Computed values

| compound | symmetry | functional | result |
|---|---|---|---|
| Cu3(AsF6)F6 | Im-3m | DFT-r2SCAN | shear modulus 33.8 GPa; Young's modulus 90.1 GPa; Poisson ratio 0.33; density 3.73 g/cm³; hydrostatic bulk modulus 90.6 GPa; universal anisotropy index 2.2 |
| KAgF4 | I4/mcm | r2SCAN shifted to the HSE06 gap | refractive index at long wavelengths 1.61; electronic permittivity 2.60; refractive index at 589 nm 1.65; birefringence at long wavelengths 0.128; birefringence at 589 nm 0.143; Abbe number 25 |
| Tl2MoI2Cl4 | C2/m | r2SCAN+U+rVV10 | energy of formation -0.9 eV per atom |
| Fe(C₄H₄N₈)(SCN)₂·2H₂O | P-1, triclinic | r2SCAN+rVV10 | distance to the next valence band 0.05 eV |
| hafnium metal | P6/mmm, hexagonal | DFT-r2SCAN | states at the Fermi level per eV per atom of its element (Hf 5d) 0.54 |
| C₁₆H₃₆I₈N₄O₄Pb₃ | P-1, triclinic | r2SCAN+rVV10 | electron mass within layers 5.7 m_e; electron density of states mass 4.9 m_e; effective density of conduction states at 300 K 2.8e+20 per cm³; distance to the next conduction band 0.06 eV; hole mass 2.6 m_e; hole mass within layers 2.7 m_e |
| P5 Rb1 | Pmc2₁, orthorhombic | r2SCAN+rVV10 | shear modulus 16.9 GPa; Young's modulus 41.6 GPa; Poisson ratio 0.23; density 2.64 g/cm³; hydrostatic bulk modulus 23.3 GPa; universal anisotropy index 2.2 |
| C₂₀H₁₇NO₈S₂ | P1, triclinic | r2SCAN+rVV10 | bulk modulus 11 GPa |